{"formula": "As on Ga's site near the interface of Al2O3 on As-terminated In0.5Ga0.5As(001)", "case": "2.2 Å into the In0.5Ga0.5As from interface 2, the lower As-terminated (001) face of In0.5Ga0.5As against Al2O3, at a site bonded to 4 As", "xc": "HISS", "remark": "one site in one model; includes a wider rearrangement of the stack; the same calculation in HSE06 missed its lab check", "+2/+1 CTL relative to the In0.5Ga0.5As VBM [eV]": 0.33}